Computed values

* Ruddlesden–Popper Sr3V2O7, element: V: PBEsol+U+V average linear-response Hubbard U 6.60 eV, average metal–ligand intersite Hubbard V from linear response 1.50 eV, fraction of d character at the top of the valence band in PBEsol+U+V 18 %
* V3MoO6 [R3], element: Mo: PBEsol+U+V average linear-response Hubbard U 4.59 eV, average metal–ligand intersite Hubbard V from linear response 0.99 eV, fraction of d character at the top of the valence band in PBEsol+U+V 61 %